compound & symmetry & system & theory & remark & result \\
\hline
clean Al(111) & - & reaction WF6 → WF5* + F* (dissociative adsorption), lateral cell area of 1.10 nm² & r²SCAN+rVV10 & the saddle covers only a later part of the step & zero-point correction to the activation barrier (from the adsorbed state) 0.03 eV; zero-point correction to the transition-state energy (relative to the separated reactants) -0.02 eV \\
pristine GaN (10$\bar{1}$0) facet & - & surface Ga atom (bonded to 3 N, and to O of the adsorbate; level with the adsorbate-free surface's top heavy atom; Ga-N 1.87 to 1.95 Å, Ga-adsorbate O 2.16 Å) beside intact adsorbed CO2, surface coverage 1.01 nm⁻² & PBEsol ΔSCF on r²SCAN+rVV10 geometries & its lab check passed, but had no case like this; its calibration, in a metal, may not carry over & core-level Ga 2p3/2 binding energy (from the vacuum level of the adsorbate-free surface, calibrated to one measured line) 1122.00 eV \\
homogeneous gas reaction in which IrCl(CO)$_3$ oxidatively adds SiH$_2$Cl$_2$ to afford Ir(SiH$_2$Cl)Cl$_2$(CO)$_3$ & - & - & transition-state theory with Eckart tunneling on r²SCAN-D4//ωB97X-D3(BJ) & the same calculation in ωB97M-V missed its lab check on rates; may be far slower at low pressure & log10 of the rate constant in cm³ molecule⁻¹ s⁻¹ (100 °C, high-pressure limit) -29.1; log10 of the rate constant in cm³ molecule⁻¹ s⁻¹ (200 °C, high-pressure limit) -26.2; log10 of the rate constant in cm³ molecule⁻¹ s⁻¹ (300 °C, high-pressure limit) -24.3; log10 of the rate constant in cm³ molecule⁻¹ s⁻¹ (400 °C, high-pressure limit) -22.9 \\
intermediate minimum on the potential energy surface for the gas-phase ligand exchange WH$_3$Cl$_2$ + AlH$_3$ → WH$_4$Cl + AlH$_2$Cl & - & 2S+1 = 2, both reacting bonds (old and new) present & ωB97X-D3(BJ) & - & entropy at 298 K and 1 bar relative to the separated reactants -156.8 J/(mol K); W-Al distance (additional bond between the two reactants) 2.56 Å; W-Al Mayer bond order (additional bond between the two reactants) 0.50; W-H distance (additional bond between the two reactants) 1.97 Å; W-H Mayer bond order (additional bond between the two reactants) 0.34; total Hirshfeld charge on the first reactant's atoms -0.18 e \\
Si$_{0.5}$Ge$_{0.5}$(100)-(2×1) at 1 ML H coverage (one H on each dimer atom) & - & gain peak (mostly the symmetric C-H stretch of CH2 bonded to C and N) in the infrared difference spectrum (after less before, reacting groups only, field normal to the surface, 20 cm-1 line width) of the step Si-H* + Hf(NEtMe)4 → Si-Hf(NEtMe)3* + HNEtMe, A$_{cell}$ = 1.2 nm² & r²SCAN+rVV10 & one random arrangement of the alloy; the product may have lower forms & harmonic wavenumber 2908 cm-1 \\
amorphous GeS2 & - & reaction S-S + HBr → S-Br + H-S of one molecule with one S-S bond, at one 2.05 Å bond picked for a low transition state, with the attacked S bonded to 1 S and 1 Ge, and the leaving S to 1 S and 1 Ge at an angle of 101° to the bond, at the transition state & r²SCAN+rVV10 & a learned potential made the glass; other bonds change too; the highest of 2 saddles & imaginary wavenumber with the rest of the glass held still 799 cm-1; distance from the attacked S to the leaving S 2.80 Å; distance from the attacked S to the molecule's Br 2.29 Å; distance from the molecule's Br to the transferred H 3.25 Å; distance from the leaving S to the transferred H 1.91 Å \\
α-cristobalite SiO2(101) with 4.9 single silanols per nm² & - & reaction O-Al(NMe2)2* + H2O → O-Al(NMe2)(OH)* + HNMe2 (co-reactant's ligand exchange; following O-H* + Al(NMe2)3 → O-Al(NMe2)2* + HNMe2; the grafted Al is bonded to one O and one OH of the surface), 1.63 nm² cell & r²SCAN+rVV10 & not checked against measurements; includes a rearrangement after desorption; other bonds change too & desorption energy of the gaseous product -0.46 eV \\
pristine (010) facet of β-phase Ga$_2$O$_3$ & - & surface Ga atom (bonded to 3 O, and to O of the adsorbate; 0.2 Å below the adsorbate-free surface's top heavy atom) beside intact adsorbed MoO2Cl2, surface coverage 0.73 nm⁻² & PBEsol ΔSCF on r²SCAN+rVV10 geometries & its lab check passed, but had no case like this; the surface is metastable, as it has a lower form; its calibration, in a metal, may not carry over; at best metastable, as a reacted form is lower & core-level Ga 2p3/2 binding energy (from the vacuum level of the adsorbate-free surface, calibrated to one measured line) 1122.58 eV \\
Mn replacing Co at the Σ = 5 (310)[001] symmetrical tilt grain boundary in C1 (fluorite) CoSi$_2$ & - & 1.12 solutes per nm² of boundary & r2SCAN & not checked against measurements; a lower structure may exist & segregation energy from the same sort of site in bulk CoSi2 (negative if bound) (most stable site) -1.51 eV \\
amorphous indium gallium zinc oxide with an atomic ratio of In:Ga:Zn = 1:4:1 & - & O atom (bonded to 2 Ga and 1 Zn; 3.95 Å from the defect) at an O vacancy holding one H (charge -1; as H on metal; the missing O was bonded to 3 Ga and 1 Zn; nearest metals Ga at 1.5 Å, Ga at 1.8 Å, Zn at 2.2 Å, Ga at 2.4 Å and Zn at 3.4 Å) & HSE06 on r²SCAN geometries & such values missed their lab check; a learned potential made the glass; it may ionize in a larger cell; metals trap two of the electrons, and in HSE06 such forms are almost never as stable as charge +1 & quadrupole coupling C_Q of ¹⁷O 6.26 MHz \\
perovskite BaTiO$_3$ supercell of 8 formula units with 2 Ba replaced by Nd and another 1 Ba removed & - & lowest-energy configuration found, zero stress, space group P4mm, pseudocubic axes with a ≤ b ≤ c & PBEsol & not checked against measurements & lattice constant a 3.910 Å; lattice constant b 3.910 Å; lattice constant c 3.998 Å; volume per formula unit 61.11 Å³; mean bond angle at the anions that join octahedra 169.4 degrees \\
amorphous indium gallium zinc oxide with an atomic ratio of In:Ga:Zn = 2:1:3 & - & Zn atom (bonded to 4 O at 1.90 to 2.10 Å), melt-quench model no. 4, without defects & r2SCAN & such values missed their lab check; a learned potential made the glass & quadrupole coupling C_Q of ⁶⁷Zn -26.1 MHz; field-gradient asymmetry η 0.42 \\
zinc-blende GaP & F$\bar{4}$3m, #216 & Cd$_{\mathrm{Ga}}$-Vac$_{\mathrm{P}}$ complex, charge -2, atom: Ga with 3 P at 2.41 to 2.51 Å and 1 Cd at 2.74 Å, 2.1 Å from the defect & HSE06 ΔSCF on r²SCAN geometries & such values missed their lab check, which had only other elements; one k-point can split like atoms by about 0.3 eV & core-level Ga 2p binding-energy shift (relative to the perfect crystal) -1.29 eV \\
2H-AlN & - & Zn$_{\mathrm{Al}}$-Zn$_{\mathrm{Al}}$ complex, charge-state-specific ground-state geometry & r2SCAN & not checked against measurements & lowest principal value of the elastic dipole (positive if it expands the crystal) (charge 0) 6.0 eV; middle principal value of the elastic dipole (positive if it expands the crystal) (charge 0) 7.2 eV; highest principal value of the elastic dipole (positive if it expands the crystal) (charge 0) 12.3 eV \\
amorphous indium gallium zinc oxide with an atomic ratio of In:Ga:Zn = 3:2:1 & - & O atom (bonded to 2 In and 1 Ga; 2.77 Å from the defect) (the higher in coupling of 2 such) at an O vacancy (charge +2; the missing O was bonded to 2 In and 1 Ga; nearest metals Ga at 2.1 Å, In at 2.4 Å, In at 2.4 Å, In at 3.5 Å and Ga at 3.7 Å) & r2SCAN & such values missed their lab check; a learned potential made the glass & quadrupole coupling C_Q of ¹⁷O 5.32 MHz; field-gradient asymmetry η 0.71 \\
Ni$_3$Al & Pm$\bar{3}$m, #221 & Br at a vacancy trap on the Al sublattice & RPBE on rescaled r²SCAN geometries & not checked against measurements; run without spin, though r2SCAN would give the crystal moments; the small cell strains the interstitial, raising its energy & log10 of the vacancies per host atom needed to trap half of the Br (100 °C) -66.0; log10 of the vacancies per host atom needed to trap half of the Br (400 °C) -37.2; log10 of the vacancies per host atom needed to trap half of the Br (800 °C) -23.8 \\
c-BN & - & Si$_{\mathrm{B}}$-Vac$_{\mathrm{B}}$ complex, charge -2, atom: N with 3 B at 1.46 Å, 1.7 Å from the defect & r2SCAN & - & Bader charge of N (ground state) -2.20 e; change in the Bader charge of N (from the perfect crystal) -0.01 e \\
a-InGaZnO$_4$ (cooling rate 3 K/ps) & - & Zn atom (bonded to 4 O and 1 H; to 4 O without the defect; 2.18 Å from the defect) at an O vacancy with one H 3.7 Å away (charge -1; as H on metal; the missing O was bonded to 1 In, 1 Ga and 2 Zn; the metals nearest to the vacant site are Ga at 1.2 Å, Ga at 1.7 Å, Ga at 2.8 Å, Zn at 3.0 Å and In at 3.3 Å) & r2SCAN & not checked against measurements; a learned potential made the glass; it may ionize in a larger cell; metals trap two of the electrons, and in HSE06 such forms are almost never as stable as charge +1; without the cell's charged background, about 0.2 eV higher per unit of positive charge; with the core hole its sign may differ & initial-state Zn 1s binding-energy shift (relative to its element's mean in the defect-free film) 0.28 eV; initial-state Zn 1s binding-energy shift (relative to the same atom without the defect) -0.02 eV \\
monoclinic HfO$_2$ & - & Al$_{\mathrm{Hf}}$-Al$_{\mathrm{Hf}}$ complex, charge -1, spin 1/2, about C1 symmetry, nucleus: Hf with 7 O at 2.03 to 2.32 Å, 4.81 Å from the atom with the most spin & PBEsol on HSE06 geometries & this charge is never the stable one & net spin on the atom (in its Voronoi cell) 0.001 electrons \\
interstitial Ca in amorphous La$_2$Si$_2$O$_7$ & - & charge +2 e, most stable site in each amorphous cell, cell-averaged & r2SCAN & this method missed its lab check; a learned potential made the glass & distance from Ca to its nearest atom 2.33 Å \\
lone Ru adatom at an A step (square microfacet) of Ru(0001), with W at every third step-edge site & - & - & transition-state theory on r²SCAN+rVV10 with PBEsol's prefactor & this method missed its lab check on barriers; the slab's magnetism may be an artefact; the added element's arrangement is assumed & rate per path of hopping along the step's foot (25 °C) 3.1e-07 s⁻¹; rate per path of hopping along the step's foot (100 °C) 0.0023 s⁻¹; rate per path of hopping along the step's foot (250 °C) 60 s⁻¹; rate per path of hopping along the step's foot (400 °C) 17000 s⁻¹ \\
alpha-Al2O3 & R-3c & La on Al's site next to La on Al's site, charge -1, spin 1/2, about C1 symmetry, nucleus: La with 10 O at 2.18 to 3.04 Å, part of the defect and with the most spin & r²SCAN on HSE06 geometries & - & net spin on the atom (in its Voronoi cell) 0.307 electrons \\
bare Ge(100), with buckled dimers (p(2×2)) & - & Ti atom (in Cl3Ti; bonded to 3 Cl, and to 2 Ge of the surface) of the adsorbed product of the step TiCl4 → TiCl3* + Cl*, coverage 0.78 per nm² & PBEsol ΔSCF on r²SCAN+rVV10 geometries & not checked against measurements; the product may have lower forms; less sure, as electrons probably drifted into a level that the hole pulls down; less sure for a transition metal in a compound & core-level Ti 2p3/2 binding-energy shift (relative to Ti bonded to 4 Cl in gaseous TiCl4) -4.24 eV \\
the aqueous oxidation of the Ge-Ge bond of GeH(GeH3)2-GeH3 (a cluster model of germanium) by H2O2 with HCl & - & 3 further explicit waters, etchant at 1 mol/L, its parts already together, one-step oxidation & ωB97M-V/C-PCM//B3LYP-D4 & this method missed its lab check; the change with temperature is unreliable; probably too high, as this functional overestimates saddles with a long O-O bond; ωB97M-V's barriers for Ge and SiGe are far above those from measured etch rates & log10 of the Eyring rate per bond in s⁻¹ (80 °C, 1 mol/L of preassociated etchant) -11.8 \\